DFT results

Q: What does HSE06 (partly with r2SCAN force constants) + T-matrix and Boltzmann transport give for Y on In's site in ZnInGaO4 (space group R3m) (ordered model, neutral, 1e20 defects/cm³) (remark: the same calculation in r2SCAN missed its lab check; the real, disordered material conducts heat much less well)?
A: The κ_lat perpendicular to c at 300 K is 27.5 W/m-K and the c-axis lattice thermal conductivity κ_L at 300 K is 19.3 W/m-K.